Computed values

formula  space group  system  method  remark  result
N vacancy near the heterointerface of Al0.25Ga0.75N grown pseudomorphically on GaN(0001)  -  1.6 Å into the Al0.25Ga0.75N from interface 2, the N face, (000-1), of GaN against Al0.25Ga0.75N, at a site bonded to 1 Al + 3 Ga  HISS  one site in one model; a metastable level in HSE06; the same calculation in HSE06 missed its lab check  defect transition level (+3/+2) above EV of GaN 0.89 eV; defect transition level (+2/+1) above EV of GaN 0.83 eV
clean TiN (100) facet  -  reaction MoO2Cl2 → MoO2Cl2* (between the inhibitors) at a full inhibitor layer of butylamine (bound by BuNH2 → C4H10N* + ½ H2; 5.6 per nm²), in-plane cell area 1.78 nm²  rev-vdW-DF2//r2SCAN+rVV10  not checked against measurements; the top may be a constrained point on the way into the layer  apparent barrier (transition state vs. separated reactants) 0.15 eV; activation barrier from the adsorbed state 0.70 eV
ordered Hf0.5Zr0.5O2  P-1, triclinic  point defect Ti_Zr, ordered phase of the alloy  HSE  this method missed its lab check on levels  E_ZPL (hole capture, initial charge -1) 3.75 eV; E_rel (h⁺ capture at q = -1) 1.00 eV; average vibrational quantum for hole capture by a center of charge -1 73 meV; HR factor S, lower limit (h⁺ capture, charge state -1) 13.7; ΔEb (classical, nonradiative hole capture, q = -1) 1.90 eV; luminescence peak if a centre of charge -1 captures a hole radiatively 2.76 eV
clean Ru(0001)  -  reaction [C4H7O]* + Ru(tmm)(CO)3 → [C4H7O]Ru(tmm)(CO)2* + CO (Ru(tmm)(CO)3 = tricarbonyl(trimethylenemethane)ruthenium) at a full inhibitor layer of butanal (bound by butanal → C4H7O* + ½ H2; 3.8 per nm²), less one molecule per cell,, in-plane cell area 1.57 nm²  r2SCAN+rVV10  not checked against measurements  energy of the adsorbed products relative to the separated reactants -1.37 eV
Cl-terminated Si(100)-(2×1), one Cl per surface dimer atom  -  reaction Cl* + B2H6 → H* + B2H5Cl, in-plane cell area 1.18 nm²  rev-vdW-DF2//r2SCAN+rVV10  not checked against measurements  energy of the adsorbed products relative to the separated reactants 0.01 eV; overall energy change of reaction from isolated reactants to isolated products 0.26 eV; gaseous product desorption energy 0.25 eV
cerium-doped tetragonal-phase ZrO2 (P42/nmc), doping level 18.8% of cation sites  -  relaxed lattice parameters and positions (zero stress), one Zr26Ce6O64 SQS, no configurational averaging  r2SCAN+rVV10  -  average Bader charge of Ce 2.41 e; average Bader charge of Zr 2.69 e; average Bader charge of O -1.32 e
Ga3≡N• dangling bond near the Si₃N₄/polar GaN interfaces  -  distance from interface 2 1.0 Å, within GaN, (0001̄) N-face in contact with Si₃N₄  r²SCAN  one site in one model; shallow levels aren't counted; the defect moves or rebonds away from this site; a nearby site is lower; a lower state of another sort isn't counted  equilibrium charge state with EF = E_VBM of GaN 0.00 e; q(EF = E_CBM), GaN -1 e
gas-phase dissociative electron attachment e⁻ + SeH(OiPr) → Se(OiPr)⁻ + H  -  -  PBE0-D3(BJ)//ωB97X-D3(BJ)  not checked against measurements  thermochemical reaction threshold ΔE(0 K) 1.10 eV
La,F-codoped monoclinic HfO2 (P21/c) with La on 6.25% of cation sites and F on 3.12% of anion sites  -  relaxed lattice parameters and positions (zero stress), one Hf30La2O62F2 SQS, no configurational averaging  HSE  -  mean strain-clamped static permittivity, electronic plus ionic 18.0; minimum principal value of the static relative permittivity tensor at fixed strain 15.3; middle eigenvalue of the static dielectric tensor at fixed strain 18.4; greatest principal value of the static relative permittivity tensor at zero strain change 20.2
5-layer WS2 film in the AbA/BcB/CaC/AbA/BcB configuration  -  site letters run upward through the stack, cations lowercase and anions uppercase  r2SCAN+rVV10  -  lattice constant a (taken from the isolated layer and kept fixed) 3.173 Å; potential step (top vacuum minus bottom vacuum) -217.7 mV; out-of-plane dipole moment per unit area P_2D (positive upward) -1.928 pC/m
gas-phase dissociation BCl(OtBu)⁺ → BCl + OtBu⁺ (rearranged)  -  -  ωB97M-V//ωB97X-D3(BJ)  not checked against measurements  ΔE_diss(0 K) 4.00 eV
a-SiO2 with 4.1 Si-CH3 groups/nm²  -  etch step (*O)2Si(CH3)2 + HF(g) + HF(g) → (*O)2SiF(CH3) + CH4(g) + HF(g) (HF replacing CH3, with a second HF as the proton's relay), site: Si, initial bonds: O 1.64 Å, O 1.65 Å, C 1.84 Å, C 1.85 Å, bond broken: 1.85 Å, cell area: 1.45 nm²  transition-state theory on rev-vdW-DF2//r2SCAN+rVV10  r2SCAN+rVV10 missed its lab check on barriers; may include the release of crowding strain; one patch of a glass that a learned potential made; one site of one small amorphous model  common logarithm of the rate coefficient in s⁻¹ for crossing the barrier from the adsorbed state at 25 °C -19.1; common logarithm of the rate coefficient in s⁻¹ for crossing the barrier from the adsorbed state at 250 °C -6.0; common logarithm of the rate coefficient in s⁻¹ for crossing the barrier from the adsorbed state at 600 °C 1.0
gas-phase protolysis Ir(acac)(cod) + HCl → Ir(cod)Cl + Hacac  -  Hacac: acetylacetone (enol), acac: acetylacetonate, cod: 1,5-cyclooctadiene  ωB97M-V//ωB97X-D3(BJ)  -  Eckart-barrier tunneling enhancement factor at the highest saddle point at 100 °C 1; Eckart-barrier tunneling enhancement factor at the highest saddle point at 200 °C 1; Eckart-barrier tunneling enhancement factor at the highest saddle point at 300 °C 1; Eckart-barrier tunneling enhancement factor at the highest saddle point at 400 °C 1
single Ga atom on freestanding 1T-ZrS2 monolayer with one S vacancy in the top S layer  -  -  r2SCAN+rVV10  this method missed its lab check  energy at the penetration transition state, referenced to the free atom -0.21 eV; energy change on moving one Ga atom from the bulk to the transition state for crossing the sheet 2.82 eV; ETS for penetration vs. adatom on the pristine sheet 2.26 eV
polar orthorhombic ZrO2 (space group 29) with cation-site Sm at 6.25% and compensating O vacancies on 1.56% of the O sublattice  -  zero stress, one Zr30Sm2O63 SQS supercell, best unconstrained minimum-energy path found for switching 32 f.u.  r2SCAN+rVV10  4f levels left out  volume per cation site at the transition state 34.44 Å³; calculated band-gap energy (at the transition state) 4.0 eV
PH2⁺ + SiH3 + 2e⁻ channel in electron ionization of gas-phase PH2(SiH3)  -  -  CCSD(T)//ωB97X-D3(BJ)  not checked against measurements  thermochemical reaction threshold ΔE(0 K) 12.77 eV